[ωB97M-V/SMD//B3LYP-D4 with no outer waters] the aqueous conversion of [MoO2(H2PO4)2(H2O)2] (distorted octahedral, singlet, ligand bound by 2 phosphoryl O, protonated at phosphoryl O ×4) to [MoO2(H2PO4)(H3PO4)(OH)(H2O)] (octahedral, singlet, ligand bound by 2 phosphoryl O, protonated at phosphoryl O ×5), balanced by liquid water; ligand, in any protonation state: phosphate (remark: not checked against measurements): standard Gibbs energy change at 25 °C = -8.9 kJ/mol
[HSE] monoclinic HfO2 in P21/c, interstitial Ru, net spin 0 μB at charge 0 and 1 μB at charge -1, in a metastable form at charge 0 (remark: a lower electronic state was found; one charge is never the lowest (negative U); the host also self-traps holes; such energies were too low in their lab check): vertical emission energy if radiative (hole capture at charge -1) = 2.88 eV